First-principles data

At the r2SCAN+U+rVV10 level, Ba2CoCl6 (#14) shows an elastic constant (C11) of 64.7 GPa, an elastic constant (C12) of 31.5 GPa, an elastic constant (C13) of 22.3 GPa, an elastic constant (C22) of 62.4 GPa, an elastic constant (C23) of 28.2 GPa and an elastic constant (C33) of 69.4 GPa.

According to r2SCAN+rVV10, MnTaSe4 (#12) has an elastic constant (C46) of -6.6 GPa.

At the DFT (r2SCAN) level, PrIr2B2 (#70) shows an elastic constant (C44) of 48.0 GPa, an elastic constant (C55) of 105 GPa and an elastic constant (C66) of 64.1 GPa.

At the DFT (r2SCAN) level, LaPdPt (#74) shows an elastic constant (C11) of 196 GPa, an elastic constant (C12) of 90.7 GPa, an elastic constant (C13) of 117 GPa, an elastic constant (C22) of 213 GPa, an elastic constant (C23) of 105 GPa and an elastic constant (C33) of 178 GPa.

According to DFT (r2SCAN), NbIr5 (#65) has an elastic constant (C44) of 251 GPa, an elastic constant (C55) of 260 GPa and an elastic constant (C66) of 239 GPa.

According to DFT (r2SCAN), Mg2MnGaN4 (Pmn21) has an elastic constant (C11) of 280 GPa, an elastic constant (C12) of 103 GPa, an elastic constant (C13) of 95.3 GPa, an elastic constant (C22) of 265 GPa, an elastic constant (C23) of 113 GPa and an elastic constant (C33) of 237 GPa.

According to DFT (r2SCAN), Sc5SiSe4 (I4/m) has an elastic constant (C16) of 14.6 GPa.

At the r2SCAN+rVV10 level, PtS2O6F2 (#147) shows an elastic constant (C15) of 1.5 GPa.

At the DFT (r2SCAN) level, Ca4PdIn (C2/c) (remark: elastically unstable) shows an elastic constant (C11) of 60.0 GPa, an elastic constant (C12) of 18.6 GPa, an elastic constant (C13) of 17.1 GPa, an elastic constant (C22) of 51.9 GPa, an elastic constant (C23) of 21.1 GPa and an elastic constant (C33) of 47.7 GPa.

According to DFT (r2SCAN), Sc2Mg5Zr (#38) has an elastic constant (C44) of 62.3 GPa, an elastic constant (C55) of 16.9 GPa and an elastic constant (C66) of 62.8 GPa.

According to DFT (r2SCAN), Ba3BiSb2O9 (P-3m1) has an elastic constant (C11) of 220 GPa, an elastic constant (C12) of 87.3 GPa, an elastic constant (C13) of 91.5 GPa, an elastic constant (C33) of 192 GPa, an elastic constant (C44) of 77.1 GPa and an elastic constant (C14) of -14.6 GPa.

At the DFT (r2SCAN) level, La2Y9Sc (#123) shows an elastic constant (C11) of 54.9 GPa, an elastic constant (C12) of 31.1 GPa, an elastic constant (C13) of 26.9 GPa, an elastic constant (C33) of 57.0 GPa, an elastic constant (C44) of 35.5 GPa and an elastic constant (C66) of 37.8 GPa.

According to DFT (r2SCAN), Sc2IrPt (P4/mmm) has an elastic constant (C11) of 258 GPa, an elastic constant (C12) of 110 GPa, an elastic constant (C13) of 129 GPa, an elastic constant (C33) of 234 GPa, an elastic constant (C44) of 68.2 GPa and an elastic constant (C66) of 10.9 GPa.

At the DFT (r2SCAN) level, Sc3FeAl3Sn2 (P-62m) shows an elastic constant (C11) of 148 GPa, an elastic constant (C12) of 49.1 GPa, an elastic constant (C13) of 49.9 GPa, an elastic constant (C33) of 172 GPa and an elastic constant (C44) of 76.4 GPa.

According to DFT (r2SCAN), Fr3WH7 (#42) has an elastic constant (C11) of 29.7 GPa, an elastic constant (C12) of 15.5 GPa, an elastic constant (C13) of 13.5 GPa, an elastic constant (C22) of 37.0 GPa, an elastic constant (C23) of 13.8 GPa and an elastic constant (C33) of 32.9 GPa.

At the r2SCAN+rVV10 level, C12H22Er2O23 (#1) shows an elastic constant (C11) of 83.9 GPa, an elastic constant (C12) of 33.6 GPa, an elastic constant (C13) of 22.7 GPa, an elastic constant (C22) of 66.4 GPa, an elastic constant (C23) of 26.3 GPa and an elastic constant (C33) of 59.8 GPa.

At the DFT (r2SCAN) level, Ni4Rh3 (C2/m) shows an elastic constant (C46) of 4.5 GPa.

According to r2SCAN+rVV10, C12H14AgN3O3S (#7) has an elastic constant (C44) of 8.9 GPa, an elastic constant (C55) of 22.1 GPa, an elastic constant (C66) of 7.4 GPa, an elastic constant (C15) of 16.9 GPa, an elastic constant (C25) of 2.6 GPa and an elastic constant (C35) of 14.5 GPa.

At the r2SCAN+rVV10 level, MnSnS4 (#10) shows an elastic constant (C46) of -2.8 GPa.

According to DFT (r2SCAN), Ca3FeN3 (#63) has an elastic constant (C44) of 53.7 GPa, an elastic constant (C55) of 35.6 GPa and an elastic constant (C66) of 37.1 GPa.

According to r2SCAN+rVV10, LiTlBr4 (#82) has an elastic constant (C16) of 0.6 GPa.

According to DFT (r2SCAN), La3Ta2N6 (#139) has an elastic constant (C11) of 300 GPa, an elastic constant (C12) of 145 GPa, an elastic constant (C13) of 100 GPa, an elastic constant (C33) of 268 GPa, an elastic constant (C44) of 77.2 GPa and an elastic constant (C66) of 133 GPa.

At the DFT (r2SCAN) level, BaLaCu2As2 (#164) shows an elastic constant (C11) of 147 GPa, an elastic constant (C12) of 46.7 GPa, an elastic constant (C13) of 39.2 GPa, an elastic constant (C33) of 118 GPa, an elastic constant (C44) of 40.9 GPa and an elastic constant (C14) of 3.2 GPa.

At the DFT (r2SCAN) level, CaCuTeF (#129) shows an elastic constant (C11) of 122 GPa, an elastic constant (C12) of 29.3 GPa, an elastic constant (C13) of 46.9 GPa, an elastic constant (C33) of 82.3 GPa, an elastic constant (C44) of 6.4 GPa and an elastic constant (C66) of 17.5 GPa.